Simulation summary

Task: estimate the DFT (LDA) result for In6WO12 in R-3 (compare: mixture).
Answer: DFT-LDA bandgap Eg 2.26 eV